DFT results

Within PET-MAD-S 1.6 (machine-learned potential), the neutral C vacancy (next to 1 Al, 3 Nb and 2 Ti) in triclinic Nb2AlTiC4 [#2] (32-atom cell, from the pure elements) is found to have an energy of formation of 0.80 eV. A neutral Sn vacancy (next to 3 Ge and 1 Sn) in SnSiGe2 [Pm] (32-atom cell, from the pure elements) was studied in DFT (r2SCAN), where its energy of formation equals 2.40 eV. Within DFT (PBEsol), the neutral In vacancy in orthorhombic In2CuPd5 [#55] (32-atom cell, from the pure elements) is found to have an energy of formation of 3.37 eV. A neutral As vacancy in Cs4AsI [R-3m] (24-atom cell, from the pure elements) was studied in DFT (LDA) (remark: doubtful: it includes the strain energy of another functional's geometry), where its energy of formation equals 2.66 eV. A neutral C interstitial in Ru6Pt [C2/m] (35-atom cell, Ru-rich) was studied in BEEF-vdW (remark: doubtful: it includes the strain energy of another functional's geometry), where its energy of formation equals 0.77 eV. Within DFT (r2SCAN), a neutral Fe-on-Nb antisite defect (12-fold site) in tetragonal Fe4Nb5Si4 [#87] (26-atom cell, from the pure elements) (remark: doubtful: the cells may be in different spin or electronic states, so their differences needn't come from the stated change) is found to have an energy of formation of -0.72 eV. The neutral Ba vacancy (11-fold site) in monoclinic Ba2SiSSe3 [#11] (28-atom cell, from the pure elements) was studied in hybrid DFT (HSE06) (remark: doubtful: it includes the strain energy of another functional's geometry), where its energy of formation equals 7.74 eV. Neutral interstitial H in hexagonal ZnY4N3 [#194] (48-atom cell, from the pure elements) was studied in DFT (PBEsol), where its energy of formation equals -0.40 eV. A neutral Ta vacancy (site 4 of 5) in Zr3Ta5C8 [Cm] (48-atom cell, from the pure elements) was studied in PET-OMat-S (machine-learned potential), where its energy of formation equals 5.28 eV. Within PET-OMAD-S (machine-learned potential), the neutral Au vacancy (next to 3 Ca, 1 Ga and 5 Mg) in monoclinic GaAu2Mg3Ca2 [#8] (48-atom cell, from the pure elements) is found to have an energy of formation of 2.12 eV. A neutral Mn vacancy (11-fold site) in CaMn6As4 [P-6m2] (33-atom cell, from the pure elements) was studied in DFT (PBEsol) (remark: not the ground state), where its energy of formation equals 0.96 eV. Within DFT (r2SCAN), a neutral Ga-on-Y antisite defect (next to 3 Ga and 4 Pt) in triclinic Ga3PtY4 [#1] (32-atom cell, from the pure elements) is found to have an energy of formation of 1.88 eV. A neutral Ta vacancy (5-fold site) in Ta2TiC2Si [I4mm] (30-atom cell, from the pure elements) was studied in DFT (PBEsol), where its energy of formation equals 7.84 eV. Within hybrid DFT (HSE06), a neutral Au interstitial in Ba6Au2Al [Fmmm] (27-atom cell, from the pure elements) (remark: doubtful: it includes the strain energy of another functional's geometry) is found to have an energy of formation of -0.90 eV. A neutral Sn vacancy (10-fold site) in Y3NiSn5 [P31m] (27-atom cell, from the pure elements) was studied in DFT (r2SCAN) (remark: doubtful: a reported test of magnetic order or of stability may not show what is said of it), where its energy of formation equals 0.47 eV. Within MS0, a neutral Bi vacancy in Ca2GaBi4 [I4/mmm] (28-atom cell, from the pure elements) (remark: doubtful: it includes the strain energy of another functional's geometry) is found to have an energy of formation of 0.88 eV. The neutral Cu vacancy in tetragonal CuAg7 [#139] (32-atom cell, Ag-rich) was studied in DFT (r2SCAN), where its energy of formation equals 0.80 eV. A neutral Mn interstitial in rhombohedral MnCdNa2Cl6 [#146] (30-atom cell, from the pure elements) was studied in hybrid DFT (HSE06) (remark: doubtful: it includes the strain energy of another functional's geometry), where its energy of formation equals 1.42 eV. A neutral Zr-on-Y antisite in Y4ZrN5 [I4/m] (30-atom cell, from the pure elements) was studied in DFT (PBEsol), where its energy of formation equals -0.04 eV. The neutral Rh vacancy (site 2 of 2) in tetragonal Al2RhRu2Ta [#99] (48-atom cell, from the pure elements) was studied in r2SCAN+SOC (remark: doubtful: it includes the strain energy of another functional's geometry), where its energy of formation equals 2.92 eV. Within DFT (r2SCAN), the neutral Sn vacancy (site 4 of 4) in monoclinic Sn4GeSi7 [#8] (36-atom cell, from the pure elements) (remark: doubtful: a label or description may not fit the structure that was computed) is found to have an energy of formation of 0.85 eV. Within vdW-DF3-opt2, a neutral Rh-on-Sn antisite defect in hexagonal Sn2Rh3Y [#183] (36-atom cell, from the pure elements) (remark: doubtful: it includes the strain energy of another functional's geometry) is found to have an energy of formation of 2.06 eV. The neutral Ni vacancy in cubic Al4CuNi3 [#229] (32-atom cell, from the pure elements) was studied in r2SCAN+rVV10, where its energy of formation equals 1.34 eV. Within DFT (PBEsol), the neutral vanadium vacancy (site 1 of 2) in monoclinic W3V2N5 [#8] (30-atom cell, from the pure elements) is found to have an energy of formation of 0.94 eV. The neutral Pd vacancy (next to 3 Ca and 6 In) in trigonal InPdCa [#157] (27-atom cell, from the pure elements) was studied in r2SCAN+SOC (remark: doubtful: it includes the strain energy of another functional's geometry), where its energy of formation equals 1.65 eV. The neutral Pb vacancy in monoclinic HfPbK2Se4 [#10] (32-atom cell, from the pure elements) was studied in r2SCAN+rVV10, where its energy of formation equals 2.88 eV. Within vdW-DF-cx, the neutral Ga vacancy in orthorhombic GaTa5B2 [#69] (32-atom cell, from the pure elements) (remark: doubtful: it includes the strain energy of another functional's geometry) is found to have an energy of formation of 4.17 eV. The neutral Cd vacancy (site 2 of 5) in monoclinic ZnCd5S6 [#6] (24-atom cell, from the pure elements) was studied in DFT (r2SCAN), where its energy of formation equals 4.47 eV. Within DFT (LDA), the neutral Mg vacancy in tetragonal AlGa2LaMg [#119] (25-atom cell, from the pure elements) (remark: doubtful: it includes the strain energy of another functional's geometry) is found to have an energy of formation of 1.07 eV. Within hybrid DFT (HSE06), a neutral In-on-As antisite (site 2 of 2) in InAl4As2Sb3 [Cm] (30-atom cell, from the pure elements) (remark: doubtful: it includes the strain energy of another functional's geometry) is found to have an energy of formation of 3.33 eV. A neutral Ag vacancy in PdAu9Ag2 [P4/mmm] (24-atom cell, from the pure elements) was studied in PET-OMat-S (machine-learned potential), where its energy of formation equals 0.62 eV. Within r2SCAN+D3(BJ), a neutral Ga-on-Sc antisite defect in tetragonal Ga5RuSc [#123] (28-atom cell, from the pure elements) is found to have an energy of formation of 3.95 eV.